We ran r2SCAN meta-GGA on Cu7TiTa7TcN16 [C2/m] and found that its formation energy is -0.67 eV atom⁻¹.

When GeW$_{9}$O$_{30}$ [P$\bar{1}$] is calculated with r2SCAN+U, the theoretical density is 6.91 g/cm3 and the energy relative to competing phases is 74 meV atom⁻¹.

When GdGa$_{18}$B$_{5}$N$_{24}$ [P1] is calculated with HSEsol, the theoretical E$_{gap}$ is 3.54 eV.

When W6GaSi [Pmma] is calculated with r2SCAN meta-GGA, the formation energy is -0.03 eV atom⁻¹.